Calculated properties

Within DFT (LDA), B1 RbBr(110) surface (t_film = 14.5 Å) is found to have an IP of 5.32 eV. Within DFT-r2SCAN, a sheet of Hf2ZrS5Te is found to have an IP of 5.38 eV. antifluorite Li₂Se(111) surface (t_film = 13.7 Å) was studied in PBE+D3, where its IP equals 4.52 eV. A 2D sheet of HfSSe (space group C2/m) (1 monolayer) was studied in r2SCAN+rVV10, where its IP equals 6.13 eV. In₃PAsSb(100) surface (space group Imm2) (t_film = 8.9 Å) was studied in DFT-PBE, where its IP equals 4.70 eV. Within HSEsol, the (010) surface of InAl2As3 (space group Imm2) (12.4 Å film) is found to have an IP of 5.61 eV. Neutral antisite Sb on the Bi sublattice (next to 1 Se and 5 Te) in a sheet of Bi₃SbSeSTe₄ (supercell of 20 atoms) was studied in DFT-HSE06 (remark: doubtful), where its IP equals 5.48 eV. Within HSE06@PBE, KAlMo₂O₈(101̄0) surface (space group P3̄m1) (t_film = 9.7 Å) is found to have an IP of 7.55 eV. In₂PAs(112̄0) surface (space group R3m) (t_film = 10.6 Å) was studied in PBEsol+D3, where its IP equals 4.98 eV. A slab cut parallel to the (010) plane of HfZrO₄ (thickness t ≈ 10 Å (ordered-cell indices), Se substitution at the outermost O sites) was studied in DFT-PBEsol, where its IP equals 6.45 eV. A 2D sheet of monoclinic InSe (N = 3 layers) was studied in rev-vdW-DF2, where its IP equals 5.62 eV. A 2D sheet of WSTe (space group R3m) (N = 2 layers) was studied in HSEsol (remark: doubtful), where its IP equals 6.12 eV.